Computed values

Crystal	Functional	Remark	N–H distance in the product (broken bond) [angstrom]
formation of CoH(CH2CHCH2)(NH2)(CO)2 from Co(CH2CHCH2)(CO)2 and NH3 by gas-phase oxidative addition	ωB97X-D3(BJ)	a species has a lower, rearranged form; the path may end in a higher isomer of the product	3.48